Computed values

| crystal | space group | functional | remark | result |
|---|---|---|---|---|
| Nd$_{2}$Mo$_{2}$O$_{7}$ | I4$_{1}$/a | r²SCAN+U and HSE06 | - | electronic part of the relative permittivity (ε$_{el}$) 6.03; ionic permittivity 20.1; optical index n 2.45; double refraction 0.012; below-bandgap Fresnel reflectance 0.177; α$_{el}$ 21.8 Å³ per formula unit |
| Al$_{7}$BN$_{8}$ | Cm | r2SCAN meta-GGA | - | electronic part of the relative permittivity (ε$_{el}$) 4.34; ionic permittivity 4.97; optical index n 2.08; double refraction 0.037; below-bandgap Fresnel reflectance 0.124; α$_{el}$ 19.7 Å³ per formula unit |
| CsCu$_{2}$I$_{3}$ | Cmcm | r²SCAN and r²SCAN+rVV10 | has imaginary modes | electronic part of the relative permittivity (ε$_{el}$) 4.20; optical index n 2.05; double refraction 0.078; below-bandgap Fresnel reflectance 0.118; α$_{el}$ 25.0 Å³ per formula unit; maximum polar LO phonon wavenumber 158 1/cm |
| VS3 | P21/m | HSE06 hybrid DFT | - | electronic part of the relative permittivity (ε$_{el}$) 9.45; optical index n 3.07; double refraction 0.872; below-bandgap Fresnel reflectance 0.259; α$_{el}$ 12.5 Å³ per formula unit |